harmonic transition-state theory on RPBE//rev-vdW-DF2 run on NH3 + F → NH2 + HF reaction with all species adsorbed on Al/Co-terminated CoAl(110) (remark: a lower minimum lies just before the saddle) finished: log10 of the forward rate constant in s⁻¹ (200 °C, per site at unit coverages) = 1.6, log10 of the forward rate constant in s⁻¹ (300 °C, per site at unit coverages) = 3.4, log10 of the forward rate constant in s⁻¹ (400 °C, per site at unit coverages) = 4.6
harmonic transition-state theory on r2SCAN+rVV10//rev-vdW-DF2 run on reaction Ru(acac)2(CO)2* + H* → Ru(acac)(CO)2* + Hacac* on Ru(10-15), Hacac: acetylacetone (enol), acac: acetylacetonate (remark: the same calculation in rev-vdW-DF2 missed its lab check on barriers; a lower path, on which other bonds change too, may exist; only an estimate, as no saddle converged) finished: log10 of the forward rate constant in s⁻¹ (200 °C, per site at unit coverages) = 7.9, log10 of the forward rate constant in s⁻¹ (300 °C, per site at unit coverages) = 9.0, log10 of the forward rate constant in s⁻¹ (400 °C, per site at unit coverages) = 9.9, log10 of the backward rate constant in s⁻¹ (300 °C, per site at unit coverages) = -10.6
harmonic transition-state theory on RPBE//rev-vdW-DF2 run on surface reaction TiF4(ad) → TiF3(ad) + F(ad) on the Si termination of C54-TiSi2(111) in the presence of 17.6 preadsorbed Ti atoms per nm², in-plane cell area 1.36 nm² (remark: the program warned about an electronic state; the saddle has no imaginary mode on a rigid slab; may be too fast, as any rise to the separated fragments isn't counted) finished: log10 of the forward rate constant in s⁻¹ (200 °C) = 12.8, log10 of the forward rate constant in s⁻¹ (300 °C) = 12.8, log10 of the forward rate constant in s⁻¹ (400 °C) = 12.8
harmonic transition-state theory on rev-vdW-DF2 run on CH2CHCHC* dissociation to CHCHCHC* + H* at the (111) surface of iridium (remark: this method missed its lab check on barriers) finished: log10 of the forward rate constant in s⁻¹ (200 °C) = 9.0, log10 of the forward rate constant in s⁻¹ (300 °C) = 9.6, log10 of the forward rate constant in s⁻¹ (400 °C) = 10.1, log10 of the backward rate constant in s⁻¹ (300 °C, per site at unit coverages) = 8.2
harmonic transition-state theory on RPBE//rev-vdW-DF2 run on cyclo[CH(CH2CH3)CH2CH2CH2CH2]* → cyclo[C(CH2CH3)CH2CH2CH2CH2]* + H* on the Si-terminated (111) surface of CoSi2 (remark: the reactant is unbound in this method, so this means little) finished: log10 of the forward rate constant in s⁻¹ (200 °C) = -2.8, log10 of the forward rate constant in s⁻¹ (300 °C) = -0.1, log10 of the forward rate constant in s⁻¹ (400 °C) = 1.8
harmonic transition-state theory on optB88-vdW//rev-vdW-DF2 run on CH3CH2C(O)CHCHCHCHCH* dissociation to CH3CH2C(O)CHCHCCHCH* + H* at the (110) surface of molybdenum (remark: the same calculation in rev-vdW-DF2 missed its lab check on barriers) finished: log10 of the forward rate constant in s⁻¹ (200 °C) = 9.9, log10 of the forward rate constant in s⁻¹ (300 °C) = 10.5, log10 of the forward rate constant in s⁻¹ (400 °C) = 11.0, log10 of the backward rate constant in s⁻¹ (300 °C, per site at unit coverages) = 5.4
harmonic transition-state theory on RPBE//rev-vdW-DF2 run on reaction SiN(CH3)2* + H* → HN(CH3)2* + Si* on Si-terminated hexagonal MoSi2(10-11) (remark: the saddle is only one stage's, and another may be higher; DFT didn't follow the whole path) finished: log10 of the forward rate constant in s⁻¹ (200 °C, per site at unit coverages) = -0.2, log10 of the forward rate constant in s⁻¹ (300 °C, per site at unit coverages) = 2.2, log10 of the forward rate constant in s⁻¹ (400 °C, per site at unit coverages) = 3.8, log10 of the backward rate constant in s⁻¹ (300 °C, per site at unit coverages) = 6.9
harmonic transition-state theory on r2SCAN+rVV10//rev-vdW-DF2 run on CHCCCH2CHC* dissociation to CHCCCHCHC* + H* at the (211) surface of rhodium (remark: the same calculation in rev-vdW-DF2 missed its lab check on barriers; the slab's lower magnetic state isn't used) finished: log10 of the forward rate constant in s⁻¹ (200 °C) = 4.3, log10 of the forward rate constant in s⁻¹ (300 °C) = 5.8, log10 of the forward rate constant in s⁻¹ (400 °C) = 7.0, log10 of the backward rate constant in s⁻¹ (300 °C, per site at unit coverages) = 2.7